Computed values

Q: What does PBEsol give for monoclinic Zn3SnPb2As3Sb3 [No. 8]?
A: The formation energy is 0.04 eV/atom.